Computed values

| compound | space group | functional | calculated energy band gap [eV] |
|---|---|---|---|
| PbMg4Te2Se3 | Cm | GW (G0W0@PBEsol) | 2.71 |